Simulation summary

MgZnO₂ (P3m1), (0001) biaxial strain, ε = -2.25% by HSE06@PBE => computed E_gap 3.60 eV [measured: Mg0.5Zn0.5O (alloy): band gap 4.5 eV (film)]
Ge₃Si₅ (Pmm2), (001) biaxial strain, ε = +2% by DFT-PBEsol (remark: without LO-TO splitting) => maximum zone-center phonon frequency (no LO-TO splitting) 469 1/cm